First-principles data

When melt-quenched amorphous SiO2-La2O3-P2O5 (molar ratio 66.7:26:7.3) is calculated with r²SCAN (remark: a learned potential made the glass), the DC dielectric constant is 11.1.
When amorphous Sb32Ge6S50Te12 is calculated with r²SCAN (remark: a learned potential made the glass), the DC dielectric constant is 18.5.
When melt-quenched amorphous C33N18Si49 (ρ = 2.847 g/cm³) is calculated with r²SCAN (remark: a learned potential made the glass), the DC dielectric constant is 11.0.
We ran r²SCAN on amorphous Si50B36Al7P7 oxide (remark: a learned potential made the glass) and found that its DC dielectric constant is 3.97.
We ran r²SCAN on amorphous P15Se55S30 (remark: a learned potential made the glass) and found that its DC dielectric constant is 7.51.
When amorphous Ge44Al25Zr20Si11 oxide is calculated with r²SCAN (remark: a learned potential made the glass), the DC dielectric constant is 9.73.
When melt-quenched amorphous Ta2O5-La2O3 (molar ratio 76:24) is calculated with r²SCAN (remark: a learned potential made the glass), the DC dielectric constant is 21.1.
When melt-quenched amorphous ZnO-SiO2-WO3-GeO2 (molar ratio 50:25:20:5) is calculated with r²SCAN (remark: a learned potential made the glass), the DC dielectric constant is 9.64.
We ran r²SCAN on melt-quenched amorphous Al2O3-B2O3-SiO2 (molar ratio 59.4:29.2:11.3) (remark: a learned potential made the glass) and found that its DC dielectric constant is 6.61.
We ran r²SCAN on melt-quenched amorphous ZnO-WO3-GeO2 (molar ratio 64:20:16) (remark: a learned potential made the glass) and found that its DC dielectric constant is 12.2.
We ran r²SCAN on melt-quenched amorphous Ge30P10S40Se20 (remark: a learned potential made the glass) and found that its DC dielectric constant is 8.45.
When amorphous Ge40Te50Se10 is calculated with r²SCAN (remark: a learned potential made the glass), the DC dielectric constant is 27.1.
When amorphous Zn79Ga21 oxide is calculated with r²SCAN (remark: a learned potential made the glass), the DC dielectric constant is 12.2.
When melt-quenched amorphous Si0.37N0.51H0.12 (ρ = 2.571 g/cm³) is calculated with r²SCAN (remark: a learned potential made the glass), the DC dielectric constant is 7.13.
When melt-quenched amorphous Ta2O5-PbO-TiO2 (molar ratio 33.3:60:6.7) is calculated with r²SCAN (remark: a learned potential made the glass), the DC dielectric constant is 21.6.
When amorphous Si25Te40Se35 is calculated with r²SCAN (remark: a learned potential made the glass), the DC dielectric constant is 8.86.